Computed values

the He + Te system (two neutral atoms in free space) (lowest-energy state found, with respect to the isolated atoms) was studied in scalar-relativistic Hartree-Fock (remark: not checked against measurements), where its interatomic potential at 0.8 Å equals 59.62 eV, its interatomic potential at 0.9 Å equals 37.41 eV, its interatomic potential at 1 Å equals 23.69 eV, its interatomic potential at 1.1 Å equals 15.26 eV, its interatomic potential at 1.2 Å equals 10.10 eV and its interatomic potential at 1.3 Å equals 6.941 eV.

Within scalar-relativistic ωB97M-V, the Cd + Cs system (two neutral atoms in free space) (lowest-energy state found, with respect to the isolated atoms) (remark: not checked against measurements) is found to have an interatomic potential at 0.35 Å of 9552.1 eV, an interatomic potential at 0.4 Å of 6673.2 eV, an interatomic potential at 0.45 Å of 4829.9 eV, an interatomic potential at 0.5 Å of 3572.8 eV, an interatomic potential at 0.6 Å of 2013.9 eV and an interatomic potential at 0.7 Å of 1182.8 eV.

the He + Ar system (two neutral atoms in free space) (lowest-energy state found, with respect to the isolated atoms) was studied in scalar-relativistic LDA (remark: the same calculation in r2SCAN missed its lab check on noble gases' repulsion below 80 eV), where its interatomic potential at 0.05 Å equals 7409.3 eV, its interatomic potential at 0.07 Å equals 4742.3 eV, its interatomic potential at 0.1 Å equals 2835.5 eV, its interatomic potential at 0.125 Å equals 2004.9 eV, its interatomic potential at 0.15 Å equals 1491.5 eV and its interatomic potential at 0.2 Å equals 919.4 eV.

Within scalar-relativistic LDA, the Ne + Al system (two neutral atoms in free space) (lowest-energy state found, with respect to the isolated atoms) (remark: not checked against measurements; the basis may hold a barely bound electron too tightly) is found to have an interatomic potential at 0.125 Å of 6862.8 eV.

Within scalar-relativistic MP2, the Ti + Br system (two neutral atoms in free space) (lowest-energy state found, with respect to the isolated atoms) (remark: not checked against measurements) is found to have an interatomic potential at 0.4 Å of 2615.7 eV, an interatomic potential at 0.45 Å of 1828.2 eV, an interatomic potential at 0.5 Å of 1316.7 eV, an interatomic potential at 0.6 Å of 744.8 eV, an interatomic potential at 0.7 Å of 457.8 eV and an interatomic potential at 0.8 Å of 291.6 eV.

Within scalar-relativistic PBE0, the N + S system (two neutral atoms in free space) (lowest-energy state found, with respect to the isolated atoms) (remark: not checked against measurements) is found to have an interatomic potential at 0.1 Å of 8463.1 eV, an interatomic potential at 0.125 Å of 5949.8 eV, an interatomic potential at 0.15 Å of 4406.9 eV, an interatomic potential at 0.2 Å of 2662.1 eV, an interatomic potential at 0.25 Å of 1713.8 eV and an interatomic potential at 0.3 Å of 1142.2 eV.

Within scalar-relativistic Hartree-Fock, the Ge + Nb system (two neutral atoms in free space) (lowest-energy state found, with respect to the isolated atoms) (remark: not checked against measurements) is found to have an interatomic potential at 2.2 Å of 0.141 eV.

the Ar + In system (two neutral atoms in free space) (lowest-energy state found, with respect to the isolated atoms) was studied in scalar-relativistic Hartree-Fock (remark: not checked against measurements), where its interatomic potential at 0.25 Å equals 9246.1 eV, its interatomic potential at 0.3 Å equals 6185.5 eV, its interatomic potential at 0.35 Å equals 4208.3 eV, its interatomic potential at 0.4 Å equals 2952.8 eV, its interatomic potential at 0.45 Å equals 2141.9 eV and its interatomic potential at 0.5 Å equals 1597.7 eV.

an isolated pair of neutral Na and P atoms (lowest electronic state found, relative to the separate atoms) was studied in scalar-relativistic MP2 (remark: not checked against measurements), where its interatomic potential at 0.35 Å equals 1090.1 eV, its interatomic potential at 0.4 Å equals 795.0 eV, its interatomic potential at 0.45 Å equals 605.2 eV, its interatomic potential at 0.5 Å equals 476.9 eV, its interatomic potential at 0.6 Å equals 278.8 eV and its interatomic potential at 0.7 Å equals 161.1 eV.

Within scalar-relativistic PBE0, the C + Ir system (two neutral atoms in free space) (lowest-energy state found, with respect to the isolated atoms) (remark: not checked against measurements) is found to have an interatomic potential at 0.5 Å of 705.2 eV, an interatomic potential at 0.6 Å of 391.7 eV and an interatomic potential at 0.7 Å of 220.2 eV.

the Rh + Os system (two neutral atoms in free space) (lowest-energy state found, with respect to the isolated atoms) was studied in scalar-relativistic Hartree-Fock (remark: not checked against measurements; lacks spin-orbit coupling, which matters here), where its interatomic potential at 1.8 Å equals 6.539 eV, its interatomic potential at 2 Å equals 2.700 eV and its interatomic potential at 2.2 Å equals 1.170 eV.

Within scalar-relativistic r2SCAN, the P + Sn system (two neutral atoms in free space) (lowest-energy state found, with respect to the isolated atoms) (remark: not checked against measurements) is found to have an interatomic potential at 2 Å of -1.962 eV and an interatomic potential at 2.2 Å of -2.704 eV.

an isolated pair of neutral Zn and Ga atoms (lowest electronic state found, relative to the separate atoms) was studied in scalar-relativistic LDA (remark: not checked against measurements), where its interatomic potential at 1.2 Å equals 38.05 eV, its interatomic potential at 1.3 Å equals 24.27 eV, its interatomic potential at 1.4 Å equals 15.43 eV, its interatomic potential at 1.5 Å equals 9.729 eV, its interatomic potential at 1.6 Å equals 6.017 eV and its interatomic potential at 1.8 Å equals 1.967 eV.

Within scalar-relativistic PBE0, the Al + Te system (two neutral atoms in free space) (lowest-energy state found, with respect to the isolated atoms) (remark: not checked against measurements) is found to have an interatomic potential at 1.1 Å of 75.66 eV, an interatomic potential at 1.2 Å of 51.18 eV, an interatomic potential at 1.3 Å of 34.78 eV, an interatomic potential at 1.4 Å of 23.29 eV, an interatomic potential at 1.5 Å of 15.03 eV and an interatomic potential at 1.6 Å of 9.044 eV.

the Br + Ag system (two neutral atoms in free space) (lowest-energy state found, with respect to the isolated atoms) was studied in scalar-relativistic CCSD(T) (remark: not checked against measurements), where its interatomic potential at 1.6 Å equals 9.807 eV, its interatomic potential at 1.8 Å equals 1.940 eV, its interatomic potential at 2 Å equals -1.370 eV and its interatomic potential at 2.2 Å equals -2.591 eV.

the W + Re system (two neutral atoms in free space) (lowest-energy state found, with respect to the isolated atoms) was studied in scalar-relativistic Hartree-Fock (remark: not checked against measurements), where its interatomic potential at 1 Å equals 274.7 eV.